An O atom (of a hydroxyl; neighbours Zn at 2.06 Å (which has 4 O), In at 2.21 Å (5 O), In at 2.46 Å (6 O); H at 0.972 Å; 0.97 Å from the defect) at an O vacancy holding two H (charge +2; as one H on metal and a hydroxyl; the missing O was bonded to 3 In; nearest metals In at 2.0 Å, In at 2.1 Å, In at 2.3 Å, Zn at 3.4 Å and In at 3.6 Å) in indium zinc oxide (amorphous, 5 In per 1 Zn) was studied in r2SCAN meta-GGA (remark: such values missed their lab check; a learned potential made the glass), where its ¹⁷O NMR quadrupolar coupling parameter C_Q equals -5.77 MHz and its EFG asymmetry parameter η equals 0.54.

A Pt_Ti center in rutile TiO2 (charge +1, spin 1/2, about C1 symmetry, nucleus: O with 1 Pt at 1.90 Å and 2 Ti at 2.12 to 2.15 Å, with the most spin) was studied in DD-PBE0 on HSE06 geometries, where its Fermi contact hyperfine coupling a_iso of ¹⁷O equals -27.9 MHz, its A_dip(¹⁷O) (A∥ = A_iso + 2A_dip) equals -70.0 MHz, its ¹⁷O quadrupole coupling constant equals 6.44 MHz and its Voronoi atomic spin population ρ equals 0.441 electrons.

tin diffusion along the CSL heterointerface of Ru(0001) and Ti-terminated TiN(111) (matched at 16:13 surface cells, rotated by 13.9°, TiN strained by 0.3% and 0.3%) was studied in r2SCAN meta-GGA (remark: this method missed its lab check; an idealized interface), where its migration energy of the substitutional tin–ruthenium vacancy complex along [2-1-10] equals 2.43 eV and its migration energy of the substitutional tin–ruthenium vacancy complex along [01-10] equals 2.43 eV.

the reaction Ni(PF3)4(g) + SiH3Cl(g) → NiSi(s) + 4 PF3(g) + H2(g) + HCl(g) was studied in r2SCAN+rVV10//rev-vdW-DF2 (remark: this method missed its lab check, putting depositions too far uphill), where its ΔE_elec of reaction equals 2.29 eV, its Gibbs reaction energy at 200 °C, all gases at 1 bar each equals -0.80 eV, its Gibbs reaction energy at 300 °C, all gases at 1 bar each equals -1.38 eV and its Gibbs reaction energy at 400 °C, all gases at 1 bar each equals -1.95 eV.

Ta substituting for Co at the coincidence interface of Si-terminated CoSi2(111) with two sheets of graphene (one solute atom per 1.10 nm², matched at 3:7 surface cells, rotated by 10.9°, graphene strained by 0.1% and 0.1%) was studied in r2SCAN+rVV10 (remark: not checked against measurements; an idealized interface, with no sites tried inside the graphene; a lower, rearranged form isn't counted), where its segregation energy from its most stable form, off the lattice sites beside an empty Co site, in bulk CoSi2 (negative if bound) (most stable site) equals -0.72 eV.

A Co_i center in 4H-SiC (P63mc) (4H polytype, charge -1, atom: C with 4 Si at 1.81 to 1.95 Å and 1 Co at 2.02 Å, 2.0 Å from the defect) was studied in r2SCAN ΔSCF (remark: such values missed their lab check), where its carbon 1s core-electron binding energy minus its value at the same site in the defect-free lattice equals -0.36 eV, its C 1s XPS chemical shift vs. the mean of all carbon sites in the defect-free crystal equals -0.38 eV, its initial-state component of the carbon 1s XPS chemical shift, referenced to the same crystallographic site in the defect-free host equals -0.19 eV and its final-state contribution to the C 1s core-level shift relative to the same site in the perfect crystal equals -0.17 eV.

Within r2SCAN meta-GGA, an O atom (bonded to 3 Ga; to 3 Ga and 1 Zn without the defect; 3.48 Å from the defect) at interstitial H (charge -1; as a hydroxyl; nearest metals Zn at 2.2 Å, Ga at 2.6 Å, Ga at 2.7 Å, Ga at 2.8 Å and Ga at 2.9 Å) in gallium zinc oxide (amorphous, 5 Ga per 1 Zn) (remark: not checked against measurements; a learned potential made the glass; metals trap two of the electrons; includes a lasting rearrangement of the glass; without the cell's charged background, about 0.2 eV higher per unit of positive charge; with the core hole its sign may differ) is found to have an initial-state ΔBE(O 1s) vs. the O mean in the defect-free film of -0.91 eV and an initial-state O 1s core-level shift (CLS) from the same atom's binding energy in the pristine structure of -0.58 eV.

The reaction Mn(CH3COO)2* → Mn vacancy + Mn(CH3COO)2(g) at a top Mn atom (originally bonded to 5 Cl) on MnCl2(10-14) (1.58 nm² cell) was studied in r2SCAN+rVV10 (remark: not checked against measurements), where its desorption energy (E_des) of the etch product equals 2.95 eV.

Within PBEsol on r2SCAN+rVV10 geometries, a shorted capacitor of wurtzite Zn0.67Mg0.33O (0001) between Ti(0001) electrodes (8 cation planes thick, ordered alloy with zigzag chains of the rarer cation, hcp Ti strained to fit the film, single domain) (remark: the same calculation in r2SCAN+rVV10 missed its lab check; an electrode reconstructed; an interface reacted; a band edge is near the Fermi level in r2SCAN+rVV10, so carriers may spill into the film; includes any change in the interface's bonding) is found to have a switching-induced shift of the electron injection barrier (P away from minus toward the electrode) of -0.20 eV.

The reaction Sb(CH3)3(g) → Sb(CH3)2* + CH3* (dissociative adsorption; Sb(CH3)2 goes to the Sb atom and CH3 to the Al atom) at two bonded surface atoms (bare Al and bare Sb) on clean (110) surface of AlSb (1.61 nm² cell) was studied in r2SCAN+rVV10 (remark: this method missed its lab check on barriers; a higher saddle may lie on the way), where its activation energy from the adsorbed state equals 1.72 eV, its E_TS relative to separated reactants equals 0.51 eV and its reverse barrier equals 2.18 eV.

a MoSe2 multilayer of 5 layers in the AbA BcB CaC BcB AbA stacking order (sites lettered from the bottom, anions in capitals) was studied in rev-vdW-DF2 (remark: not checked against measurements), where its in-plane lattice parameter a constrained to the monolayer value equals 3.294 angstrom, its out-of-plane potential difference (top minus bottom, in vacuum) equals 0.0 mV and its P_2D (out of plane, positive upward) equals 0.000 pC/m.

Within ωB97M-V/SMD//B3LYP-D4, the wet-etch reaction in which aqueous NH2O⁻ breaks the Ge-Ge bond of germanium modeled as a Ge(GeH3)3-GeH3 cluster (3 further explicit waters, etchant at 1 mol/L, direct path with no adduct) (remark: this method missed its lab check; no saddle was found, so a constrained structure stands in for it) is found to have a Gibbs energy at 25 °C of transition state 1 (Ge–O formation with Ge–Ge scission) with respect to the infinitely separated reactants of 87.8 kJ/mol.

Within ωB97X-D3(BJ), the gas-phase insertion MoCp2Cl2 + SiH2 → Mo(SiH2Cl)Cp2Cl is found to have a change in entropy from reactants to products at 298 K and 1 bar of -185.0 J/(mol K) and a zero-point vibrational energy contribution to the heat of reaction of 19.9 kJ/mol.

tetragonal (P42/nmc) HfO2 with Al on 6.25% of the cation sites and Nb on 6.25% of the cation sites (clamped to the polar phase's (001) plane at +2% biaxial strain, in its own lowest orientation, one quasi-random Hf28Al2Nb2O64 cell) was studied in r2SCAN+rVV10 (remark: this method missed its lab check; the tetragonal cell is distorted, and is tetragonal only on average), where its E_rel (reference: monoclinic film) equals 84.4 meV per formula unit.

the first transition state in the aqueous cleavage of the Zr-O bond of ZrF3-OSi(OH)3 (a cluster model of a silicate of Zr) by F⁻ (3 further explicit waters, etchant at 1 mol/L, a path on which the metal first binds the new group; at this point: Zr-F forms) was studied in ωB97M-V/SMD//B3LYP-D4, where its Wiberg bond index (WBI) for the Zr-O bond to the departing group equals 0.75, its IAO charge on the central Zr atom equals 1.85 e, its charge of the departing O atom in the intrinsic atomic orbital basis equals -0.97 e and its WBI of the forming Zr–F bond equals 0.09.

Within rev-vdW-DF2, the dissociation of adsorbed CHC(O)CO into adsorbed CHC(C)O and O on Ir(100) is found to have a C-O bond length in the transition state (breaking bond) of 1.94 angstrom, a magnitude of the imaginary frequency at the transition state in the rigid-slab approximation of 385 cm⁻¹, a transition-state net Bader charge of the adsorbate of -1.09 e and a zero-point vibrational energy correction to the forward reaction barrier of -0.04 eV.

Within HSE06 hybrid DFT, Ga on Al's site near the interface of Al2O3 on GaN(0001) (1.1 Å into the amorphous Al2O3 from interface 2, the N face, (000-1), of GaN against Al2O3, at a site bonded to 1 N + 4 O) (remark: one site in one model; one charge is only metastable; this method missed its lab check; includes rebonding) is found to have a vertical charge transition level above the GaN VBM (charge +1 → 0) of 1.44 eV, an energy gained by relaxing the defect in charge state 0 from the geometry of charge state +1 of 1.46 eV and a mass-weighted distortion ΔQ (+1/0) of 4.9 amu^½ Å.

the aqueous reaction HF + H7FO6Si5 (SMILES F[Si]12O[SiH2]O[SiH](O[SiH2]O1)O[SiH2]O2) → H8F2O6Si5 (SMILES O[SiH2]O[SiH]1O[SiH2]O[Si](F)(F)O[SiH2]O1) (undissociated molecules at 1 mol/L in pure water, no explicit solvent) was studied in PBE0-D3(BJ)/SMD//B3LYP-D4 (remark: checked against only a few measurements; the continuum hydrates HF too weakly), where its reaction Gibbs energy Δ_rG at 25 °C equals -8.2 kJ/mol.

Within rev-vdW-DF2, the reaction Mo((CH3)3CN)2(N(CH3)2)2* → Mo((CH3)3CN)(N(CH3)2)2* + (CH3)3CN* on Si-terminated tetragonal MoSi2(112) precovered with 4.8 CH3 per nm² (1.65 nm² cell) (remark: this method missed its lab check on clean surfaces' barriers; the surface itself rearranges; the layer rearranges into a higher form than its reference, and a lower one may exist; getting through the layer probably has a higher barrier; no saddle, and the path may rise further) is found to have an energy of the highest point on the proposed path relative to the adsorbed reactant of 3.44 eV and an apparent barrier along the proposed path, referenced to the gas-phase reactant of 2.86 eV.

Within RPBE on r2SCAN geometries, Ag diffusion by exchange with a vacancy in ZrB2 (P6/mmm) (on Zr's site, paired with a vacancy of Zr) (remark: not checked against measurements; may not be converged with the cell's size) is found to have a vacancy–solute binding energy, positive for attraction of 0.05 eV.

Within optB88-vdW//rev-vdW-DF2, the reaction SiHF2* → SiHF* + F* on Si-terminated Mo5Si3(110) (remark: not checked against measurements) is found to have an energy of reaction with all species adsorbed separately of 0.64 eV.

Within r2SCAN ΔSCF, the Vac_O–Hf_Si center in α-quartz SiO2 (charge +2, atom: O with 3 Si at 1.77 to 1.84 Å, 1.8 Å from the defect) (remark: such values missed their lab check; an unsure alignment) is found to have an E_B(O 1s) − E_B(O 1s, perfect crystal) of 3.41 eV and an O 1s BE shift due to initial-state effects, relative to the perfect lattice of 3.82 eV.

Within RPBE//r2SCAN+rVV10, the reaction CaI* + F* + HI(g) → CaI2* + HF(g) at a top Ca atom (originally bonded to 7 F) on CaF2(111) (1.52 nm² cell) (remark: not checked against measurements; a state may be metastable) is found to have a reaction energy ΔE for taking up the ligand of 0.33 eV.

Within r2SCAN+rVV10, a single Al adatom on Ag(111) under 3% of biaxial compression is found to have an adatom–surface-atom exchange energy of -0.418 eV.

An In atom (bonded to 6 O at 2.08 to 2.45 Å) in amorphous In-Ga-Zn oxide (In:Ga:Zn = 4:1:1) (defect-free, quenched sample 7) was studied in HSE06 on r2SCAN geometries (remark: such values missed their lab check, which had only other elements; a learned potential made the glass), where its quadrupole coupling constant C_Q of ¹¹⁵In equals -226 MHz.

the monocation [Ru(HSO4)(H2O)5]⁺ in water solution (octahedral, singlet, ligand bound by 1 sulfuryl O, protonated at sulfuryl O; ligand, in any protonation state: sulfate) was studied in ωB97M-V/SMD//B3LYP-D4 with no outer waters, where its Wiberg bond order of the Ru–O bond to the ligand's sulfuryl group equals 0.30, its lowest Wiberg index between ruthenium and an aqua ligand equals 0.27 and its max. WBI(Ru–OH2) equals 0.31.

Within HSEsol, the Vac_Ge–Vac_Ge center in diamond-cubic Ge (in its lowest form at each charge) (remark: the spin is unsure) is found to have a lowest principal value of the elastic dipole tensor for q = -3, E_F = E_VBM (positive = expansive) of -20.8 eV, an intermediate principal double-force moment of the defect (elastic dipole, positive = expansive), charge -3, Fermi level at the top of the valence band of -12.8 eV and a largest eigenvalue of the defect force-dipole tensor at charge -3, with the Fermi level at the valence band edge (positive when the defect expands the lattice) of -11.1 eV.

Al,W-codoped polar orthorhombic Hf0.5Zr0.5O2 (Pca2₁) with 6.25% Al and 3.12% W on the cation sites (stress-free, one quasi-random Zr15Hf14Al2WO64 cell, uniform polarization reversal with oxygen crossing the cation planes, through Pbcm) was studied in r2SCAN meta-GGA (remark: not checked against measurements), where its polarisation switching barrier equals 161.2 meV per formula unit, its total energy change on polarization reversal with the dopant configuration frozen equals 6.0 meV per formula unit and its ferroelectric polarization P_s along c, half of the total reversal 2P_s equals 81.9 μC/cm².

One impact of a neutral 35 eV Ar atom on Mo(110) with 0.5 ML O in threefold hollows, (2×1) (incident along the normal, aimed at a point 0.1 Å from the middle of the widest gap between the top atoms, on a line that passes 1.57 Å from Mo 0.1 Å below the top and 1.60 Å from Mo 0.1 Å below the top, slab at 0 K, depths below the host's highest atom, negative above it) was studied in r2SCAN molecular dynamics (remark: one trajectory, not a mean), where its depth of the projectile at t = 1 fs equals -3.84 angstrom, its depth of the projectile at t = 6 fs equals -3.19 angstrom, its depth of the projectile at t = 11 fs equals -2.54 angstrom, its depth of the projectile at t = 16 fs equals -1.89 angstrom, its depth of the projectile at t = 21.1 fs equals -1.27 angstrom and its depth of the projectile at t = 27.8 fs equals -0.58 angstrom.

Within PW6B95-D3(BJ)//ωB97X-D3(BJ), the protonolysis reaction HfF4 + CH3CH(CH3)OH → Hf(CH3CH(CH3)O)F3 + HF in the gas phase (remark: the same calculation in ωB97M-V missed its lab check on activation energies; the saddle lies below the separated products) is found to have a ΔH‡(298 K) relative to separated reactants on the singlet surface of -11.4 kJ/mol.

Within HSE06 hybrid DFT, a Cr_Sb center in orthorhombic Sb2S3 (on the 4c site with 5 S neighbours at a mean 2.70 Å) (remark: less sure for a partly filled d or f shell; a charge may not be stable; this method missed its lab check) is found to have a (2−/3−) thermodynamic transition level above the valence band edge of 1.83 eV and a (2−/3−) thermodynamic transition level below the conduction band edge of 0.01 eV.

Within TASK on r2SCAN geometries, 3C-SiC:Zn (F-43m, [Zn] = 3.0×10²¹ cm⁻³, 6.25% of Si sites) (periodic array of neutral dopants, at the undoped r2SCAN lattice, no spin-orbit coupling) (remark: not checked against measurements; its carriers are neither clearly free nor bound) is found to have a total moment μ_tot per dopant of 0.77 Bohr magnetons, a μ(Zn) of 0.07 Bohr magnetons and a magnetic moment on the ligands of Zn of 0.29 Bohr magnetons.